{"compound": "low quartz (SiO2)", "system": "boron interstitial (B_i), in the q = +1 charge state", "method": "r2SCAN", "remark": "the vacancy's electrons may be shared out unevenly", "avg. Bader charge (4 O sites, 3.0 Å from defect center) [e]": -1.61, "avg. Bader charge (2 O sites, 3.1 Å from defect center) [e]": -1.62, "net atomic charge from Bader analysis for one O atom 3.2 Å from the center of the defect [e]": -1.62, "net atomic charge from Bader analysis for one Si atom 3.4 Å from the center of the defect [e]": 3.22, "net atomic charge from Bader analysis for one Si atom 3.5 Å from the center of the defect [e]": 3.22, "avg. Bader charge (2 O sites, 4.7 Å from defect center) [e]": -1.61}